First-principles data

According to LAK on r²SCAN geometries, an O atom (bonded to 2 In, 1 Ga and 1 Zn; 3.87 Å from the defect) at an O vacancy holding one H (charge -1; as H on metal; the missing O was bonded to 2 Ga and 2 Zn; nearest metals Zn at 2.0 Å, Ga at 2.0 Å, Zn at 2.0 Å, Ga at 2.4 Å and Zn at 3.3 Å) in amorphous InGaZnO4 (remark: such values missed their lab check; a learned potential made the glass; metals trap two of the electrons, and in HSE06 such forms are almost never as stable as charge +1) has an oxygen-17 quadrupolar coupling C_Q of -2.98 MHz.
At the r²SCAN+rVV10 level, single Mn atom on freestanding 1T-SnS2 monolayer with one S vacancy in the top S layer (where it lands from above) shows an electrons lost by Mn according to Bader charge analysis of 1.04 e, a Hirshfeld atomic spin moment, Mn of 4.43 μ_B, a net spin magnetization of 5 μ_B, a closest Mn–S distance of 2.27 Å and a closest Mn–Sn distance of 2.67 Å.
At the r²SCAN+rVV10 level, a Ge atom (bonded to 2 Cl, and to O of the surface) of intact adsorbed GeCl2 on α-cristobalite SiO2 (101) with silanol number α_OH = 4.9 nm⁻² (single silanols) (coverage 0.61 per nm²) shows a length of the shortest germanium–chlorine bond of 2.25 Å, a maximum Ge–Cl bond length of 2.26 Å, a r(Ge_ads–O_surf) of 2.15 Å and a perpendicular height above the outermost heavy atom of the adsorbate-free substrate of 2.0 Å.
At the transition-state theory on ωB97M-V//PBE0-D3(BJ) level, the gas-phase reaction Ta(OMe)5 + H2S → Ta(OMe)4(SH) + MeOH (remark: not checked against measurements; the saddle lies below the separated products; the barrier from the reactants' complex may be much higher) shows a log10 of the pseudo-first-order rate constant in s⁻¹ at 100 Pa of co-reactant and 200 °C of 0.6, a log10 of the pseudo-first-order rate constant in s⁻¹ at 100 Pa of co-reactant and 300 °C of 0.8 and a log10 of the pseudo-first-order rate constant in s⁻¹ at 100 Pa of co-reactant and 400 °C of 1.0.
At the rev-vdW-DF2 level, the transfer of one hydrogen atom from H2O* to the surface, leaving OH*, on O-modified NiAl(110) (Al/Ni-terminated, 10.7 preadsorbed O/nm²) (0.94 nm² cell) (remark: this method missed its lab check on clean surfaces' barriers; the surface itself rearranges; an adsorbed state may be short-lived; the barrier may be too high, as the path starts above the reactants' lowest state) shows a reverse barrier height, E_b,rev, from products at infinite separation on the surface of 1.41 eV.
According to DLPNO-CCSD(T)/CBS//B3LYP-D4 plus ωB97M-V/SMD solvation, Si-H cleavage by HF(aq) in SiF3-H (3 further explicit waters, etchant at 1 mol/L, associative path) (remark: this method missed its lab check) has a ΔG‡(25 °C, largest rise from reactants or any earlier minimum) of 59.6 kJ mol⁻¹ and a log10(k_Eyring/s⁻¹) per bond at 25 °C with 1 mol/L etchant of 2.4.
According to optB86b-vdW on r²SCAN geometries, Sn_i migration in tetragonal Ti2N (P42/mnm) (remark: not checked against measurements) has a diffusion barrier along [001] of 0.68 eV, a migration energy for three-dimensional diffusion of 2.25 eV and a formation energy of the highest transition state for Sn migration, referenced to bulk Sn of 6.58 eV.
At the rev-vdW-DF2//r²SCAN+rVV10 level, the reaction Mo(PhEt)2 → C16H19Mo* + H* (by C-H scission; Mo(PhEt)2 = bis(ethylbenzene)molybdenum) at a full inhibitor layer of ethanol (bound by EtOH → C2H5O* + ½ H2; 6.7 per nm²), less one molecule per cell, on bare W(110) surface (1.48 nm² cell) (remark: not checked against measurements; the inhibitors move aside, over an unknown barrier; the reference layer relaxed to a lower form) shows a reaction energy from the separated reactants to the adsorbed products of 0.10 eV.
According to r²SCAN+rVV10 on rescaled PBEsol geometries, the W impurity on the (110) surface of cubic Mo (Im-3m) (unreconstructed, with the step along [1-11], on the vicinal (5 4 -1) surface with terraces 11.5 Å wide, one W per 8.1 Å of step, with W in place of a top-layer Mo atom in the terrace's middle) has a local magnetic moment on W of 0.0 μ_B.
According to scalar-relativistic PBE0, an isolated neutral Fe–Tl atom pair (lowest electronic state found, relative to the separate atoms) (remark: not checked against measurements; lacks spin-orbit coupling, which matters here) has an interaction potential at an internuclear distance of 1.6 Å of 14.74 eV, an interaction potential at an internuclear distance of 1.8 Å of 5.759 eV, an interaction potential at an internuclear distance of 2 Å of 1.591 eV, an interaction potential at an internuclear distance of 2.2 Å of -0.238 eV and an interaction potential at an internuclear distance of 2.4 Å of -0.964 eV.
At the a collision-limit estimate on r²SCAN-D4//PBE0-D3(BJ) with Lindemann falloff level, the gas-phase reaction Zr(CH3O)(MeCp)2(CH3) → Zr(CH3O)(MeCp)(CH3) + MeCp (remark: not checked against measurements) shows a log10 of the upper limit to the rate constant in s⁻¹ at 300 °C in 100 Pa of N2 of -10.9.
At the PBE0-D3(BJ)//ωB97X-D3(BJ) level, the gas-phase ion-pair formation e⁻ + SiMe3(NHSiMe3) → SiMe3⁺ + NHSiMe3⁻ + e⁻ (remark: not checked against measurements) shows a thermochemical threshold at 0 K of 9.35 eV.
At the scalar-relativistic ωB97M-V level, an isolated neutral Al–Zr atom pair (lowest electronic state found, relative to the separate atoms) (remark: not checked against measurements) shows an interaction potential at an internuclear distance of 0.5 Å of 1053.3 eV, an interaction potential at an internuclear distance of 0.6 Å of 587.5 eV, an interaction potential at an internuclear distance of 0.7 Å of 354.1 eV, an interaction potential at an internuclear distance of 0.8 Å of 229.9 eV, an interaction potential at an internuclear distance of 0.9 Å of 156.2 eV and an interaction potential at an internuclear distance of 1 Å of 106.4 eV.
According to PBE0-D3(BJ)//ωB97X-D3(BJ), dissociative electron ionisation of an isolated MnH(CO)4 molecule into Mn(CO)4⁺, atomic hydrogen and 2 outgoing electrons (remark: not checked against measurements; a ground state's spin is unsure) has a thermochemical threshold at 0 K of 9.64 eV.
At the rev-vdW-DF2//r²SCAN+rVV10 level, the etch reaction NiF2(s) + HCl(g) → NiFCl(g) + HF(g) of NiF2 (bulk) (P42/mnm) (remark: only r2SCAN+rVV10 has a lab check's verdict) shows an energy change of the overall reaction per etched atom of 1.90 eV.
At the RPBE//r²SCAN+rVV10 level, the reaction SbH3(g) → SbH2* + H* (dissociative adsorption) at the two atoms of one dimer (bare Si and bare Si) on Si(001)-(2×1) with all other surface sites capped by H (2.36 nm² cell) (remark: r2SCAN+rVV10 missed its lab check on barriers) shows an activation barrier relative to the adsorbed state of 0.43 eV, a transition-state energy relative to the separated reactants of 0.17 eV and a ΔE‡_rev of 2.30 eV.